Lu2ZnS4 (Fd-3m) was studied in LAK (remark: doubtful: it includes the strain energy of another functional's geometry), where its E_form equals -2.02 eV atom⁻¹. molybdenum sulfoselenide (P-3m1, No. 164) (biaxially strained by +0.8% in the (0001) plane) was studied in PET-OMat-S+D3(BJ) (machine-learned potential), where its mean atomic volume equals 18.8 Å^3/atom. lithium metaantimonate (R-3, No. 148) (biaxially strained by -3% in the (11-20) plane) was studied in PBE (remark: doubtful), where its harmonic mean of the directional hole effective masses equals 3.523 mₑ. anatase hafnium(IV) oxide was studied in PBEsol, where its bulk modulus K equals 191 GPa. Experiment gives HfO2 (PbCl2 type, Pnma) a bulk modulus of 340 GPa.